First-principles data

At the r2SCAN+U level, dugganite-type Mn$_3$O$_{14}$P$_2$Pb$_3$Te (remark: the magnetic order is undecided) shows a largest site-resolved magnetic moment of 4.06 μB, a magnetic polarization J of 0.17 T and an energy advantage of parallel spin alignment over the best alternative arrangement of -3 meV per magnetic atom.